{"compound": "ScAlN2", "space_group": "Pmc21, no. 26", "system": "antisite Al on the Sc sublattice, in the growth environment that most promotes this defect", "method": "r²SCAN with HSE06 band edges", "remark": "Its formation energy is below zero at every Fermi level, so either the crystal takes up this defect in bulk, or a competing phase that would limit it isn't listed", "formation energy with Fermi level in mid gap [eV]": -0.35}
{"compound": "Mg2ZnN2", "space_group": "I4/mmm, no. 139", "system": "antisite Zn on the Mg sublattice, in equilibrium with the host's decomposition products", "method": "r²SCAN with HSE06 band edges", "formation energy with Fermi level in mid gap [eV]": 0.56}
{"compound": "SrZr4(PO4)6", "space_group": "R-3", "system": "Nb on Zr's site, site 6c at 0 0 0.36, in the growth that favours it most", "method": "r²SCAN with HSE06 band edges", "formation energy with Fermi level in mid gap [eV]": -0.43}
{"compound": "RbLuO2", "space_group": "R-3m, no. 166", "system": "Cl at the O position, in the growth environment that most promotes this defect", "method": "r²SCAN with HSE06 band edges", "remark": "further charges may be stable", "formation energy with Fermi level in mid gap [eV]": 1.87}
{"compound": "BaSrO2", "space_group": "R-3m, no. 166", "system": "La at the Ba position, in the growth environment that most promotes this defect", "method": "r²SCAN with HSE06 band edges", "remark": "further charges may be stable", "formation energy with Fermi level in mid gap [eV]": -1.66}
{"compound": "CaSc2TiO6", "space_group": "R3, no. 146", "system": "Al at the Ti position, in the growth environment that most promotes this defect", "method": "r²SCAN with HSE06 band edges", "formation energy with Fermi level in mid gap [eV]": 0.27}
{"compound": "BaIn2O4", "space_group": "P21/m", "system": "interstitial In, in the growth that favours it most", "method": "r²SCAN with HSE06 band edges", "remark": "further charges may be stable", "formation energy with Fermi level in mid gap [eV]": 0.86}
{"compound": "Hf7TiO16", "space_group": "P1, no. 1", "system": "Dy at the Hf position, Wyckoff site 1a, (x, y, z) = (0.97, 0.99, 0.49), atomic chemical potentials minimizing the defect formation energy", "method": "r²SCAN with HSE06 band edges", "formation energy with Fermi level in mid gap [eV]": 0.38}
{"compound": "BaZnO2", "space_group": "P3121, no. 152", "system": "Al at the Zn position, in the growth environment that most promotes this defect", "method": "r²SCAN with HSE06 band edges", "remark": "further charges may be stable", "formation energy with Fermi level in mid gap [eV]": -0.47}
{"compound": "In3AlN4", "space_group": "Cm, no. 8", "system": "antisite In on the Al sublattice, in equilibrium with the host's decomposition products", "method": "r²SCAN with HSE06 band edges", "remark": "Its formation energy is below zero at every Fermi level, so either the crystal takes up this defect in bulk, or a competing phase that would limit it isn't listed", "formation energy with Fermi level in mid gap [eV]": -0.63}
{"compound": "tetragonal BaTiO3", "space_group": "P4mm, no. 99", "system": "Nb at the Ti position, in the growth environment that most promotes this defect", "method": "r²SCAN with HSE06 band edges", "remark": "further charges may be stable; By its imaginary polar vibration the perfect crystal would distort at 0 K, and these numbers are for the undistorted form", "formation energy with Fermi level in mid gap [eV]": -1.37}
{"compound": "La6WO12", "space_group": "R-3, no. 148", "system": "Nb at the W position, in the growth environment that most promotes this defect", "method": "r²SCAN with HSE06 band edges", "formation energy with Fermi level in mid gap [eV]": -0.22}
{"compound": "BaBi2O6", "space_group": "P-31m, no. 162", "system": "F at the O position, in equilibrium with the host's decomposition products", "method": "r²SCAN with HSE06 band edges", "formation energy with Fermi level in mid gap [eV]": 0.20}
{"compound": "La2SiO5", "space_group": "P21/c", "system": "N on O's site, site 4e at 0.29 0.07 0.37, in the growth that favours it most", "method": "r²SCAN with HSE06 band edges", "formation energy with Fermi level in mid gap [eV]": 1.15}
{"compound": "CaZrV2O8", "space_group": "I-4m2, no. 119", "system": "antisite Ca on the Zr sublattice, in the growth environment that most promotes this defect", "method": "r²SCAN with HSE06 band edges", "remark": "further charges may be stable", "formation energy with Fermi level in mid gap [eV]": 1.87}
{"compound": "Cd3(AsO4)2", "space_group": "P21/c, no. 14", "system": "W at the As position, lattice site 4e (0.39, 0.09, 0.19), growth environment where the defect forms most readily", "method": "r²SCAN with HSE06 band edges", "formation energy with Fermi level in mid gap [eV]": -0.48}
{"compound": "monoclinic SrNb2O6", "system": "Sr self-interstitial, in the growth environment that most promotes this defect", "method": "r²SCAN with HSE06 band edges", "remark": "further charges may be stable", "formation energy with Fermi level in mid gap [eV]": -1.59}
{"compound": "AlTaO4", "space_group": "Pbcn", "system": "Ta on Al's site, in the growth that favours it most", "method": "r²SCAN with HSE06 band edges", "remark": "further charges may be stable", "formation energy with Fermi level in mid gap [eV]": -2.11}
{"compound": "LaTa3O9", "space_group": "C2/m, no. 12", "system": "antisite Ta on the La sublattice, in the growth environment that most promotes this defect", "method": "r²SCAN with HSE06 band edges", "remark": "further charges may be stable", "formation energy with Fermi level in mid gap [eV]": -0.58}
{"compound": "bixbyite In2O3", "system": "Al at the In position, Wyckoff site 8a, (x, y, z) = (0, 0, 0), atomic chemical potentials minimizing the defect formation energy", "method": "r²SCAN with HSE06 band edges", "formation energy with Fermi level in mid gap [eV]": 0.82}
{"compound": "BaGa2Si2O8", "space_group": "C2/c, no. 15", "system": "Mg at the Ga position, 8f position, fractional coordinates 0.13, 0.43, 0.89, synthesis conditions most favouring the defect", "method": "r²SCAN with HSE06 band edges", "remark": "further charges may be stable", "formation energy with Fermi level in mid gap [eV]": 0.81}
{"compound": "K3Ge(OH)S3·H2O", "space_group": "P-1, no. 2", "system": "antisite S on the O sublattice, chemical potentials from equilibrium with the compound's decomposition products, position 2i, (x, y, z) = (0.4, 0.0, 0.29)", "method": "r²SCAN with HSE06 band edges", "remark": "further charges may be stable", "formation energy with Fermi level in mid gap [eV]": 0.83}
{"compound": "Mg3ZnO4", "space_group": "P4/mmm", "system": "Gd on Zn's site, in the growth that favours it most", "method": "r²SCAN with HSE06 band edges", "formation energy with Fermi level in mid gap [eV]": 1.57}
{"compound": "Ba2BiInSe5", "space_group": "Cmc21, no. 36", "system": "Mn at the In position, in the growth environment that most promotes this defect", "method": "r²SCAN+rVV10 with HSE06 band edges", "formation energy with Fermi level in mid gap [eV]": 0.05}